the (101) Bi$_{2}$O$_{2}$Se surface (space group I4/mmm, No. 139) (11.2 Å thick layer) was studied in PBE0@PBE, where its calculated E$_{g}$ (direct) equals 2.925 eV.
YScN$_{2}$ (space group P4/nmm, No. 129) was studied in SCAN, where its calculated E$_{g}$ (direct) equals 0.458 eV.